| Compound | Symmetry | System | Method | Remark | Result |
|---|---|---|---|---|---|
| RbSnCl₃ | Amm2 | (010) slab, thickness t = 19.0 Å | HISS | doubtful: the cells may differ in a second way, such as a distortion that only some of them made, so their differences needn't come from the stated change | computed minimum direct band gap 2.780 eV |
| La2CoAlO6 | R-3 | (11-20) surface, 8.0 Å film | HSE06 | - | computed minimum direct band gap 3.147 eV |
| scheelite LuNbO₄ | I4₁/a | (001) slab, thickness t = 8.1 Å | HSE06 | - | computed minimum direct band gap 5.437 eV |
| BeZn₄S₅ | R3m | - | HISS | - | computed minimum direct band gap 4.191 eV; hole eff. mass (directional harmonic avg.) 0.450 m_e |